First-principles data

Calculations on an O atom (in C2HO3Ru; bonded to H and Ru; accepting an H bond from O) of the adsorbed product of the step O-Ru(C5H5)(CO)2* + H2O → O-Ru(OH)(CO)2* + CpH (earlier: RuCpEt(CO)2 binds at O-H and loses Et as C2H6) on α-cristobalite SiO2(101) slab with single (Q3) silanols at a coverage of 4.9 nm⁻² (coverage 0.61 × 10¹⁴ cm⁻²) with r2SCAN ΔSCF on r2SCAN+rVV10 geometries (remark: its lab check passed, but had no case like this; the product may have lower forms) yield an O 1s core-electron binding energy (CEBE) from the adsorbate-free substrate's vacuum level on a scale anchored to one measured line of 537.72 eV, a ΔEB(O 1s) relative to the substrate line of -0.25 eV, an initial-state term of ΔEB(O 1s) relative to the substrate line of 0.21 eV and a final-state term of ΔEB(O 1s) relative to the substrate peak of -0.46 eV.
Calculations on a surface O atom (bonded to H and Hf, and to Hf of the adsorbate; 0.3 Å above the adsorbate-free surface's top heavy atom) beside the adsorbed product of the step O-HfI3* + H2O → O-HfI2(OH)* + HI (earlier: HfI4 binds at O-H and loses I as HI) on hydroxylated monoclinic HfO2(-111), with 2.3 terminal OH and 2.3 bridging OH per nm² (coverage 0.76 per nm²) with HSE06 ΔSCF on r2SCAN+rVV10 geometries (remark: its lab check passed, but had no case like this; the product may have lower forms) yield an O 1s core-electron binding energy (CEBE) from the adsorbate-free substrate's vacuum level on a scale anchored to one measured line of 536.76 eV and a ΔEB(O 1s) relative to the substrate line of 1.56 eV.
With PBEsol ΔSCF on r2SCAN+rVV10 geometries, we obtain for a surface O atom (bonded to Mo of the adsorbate; 2.0 Å above the adsorbate-free surface's top heavy atom) beside reacted MoF6 (split into F5MoO (with O from the slab, with no bond to the surface) and F (on Al)) on amorphous Al2O3 with a surface OH density of 7.2 nm⁻² (coverage 0.90 × 10¹⁴ cm⁻²) (remark: its lab check passed, but had no case like this; one small patch, and a learned potential made the glass; the surface is metastable, as it has a lower form; includes a rearrangement of the slab; other products may be lower; less sure, as electrons probably drifted into a level that the hole pulls down) an O 1s core-electron binding energy (CEBE) from the adsorbate-free substrate's vacuum level on a scale anchored to one measured line of 537.32 eV and a ΔEB(O 1s) relative to the substrate line of 1.27 eV.